First-principles data

| crystal | symmetry | theory | shear modulus [GPa] | Young's modulus [GPa] |
|---|---|---|---|---|
| YAsO4 | P21/c | r2SCAN | 55 | 144 |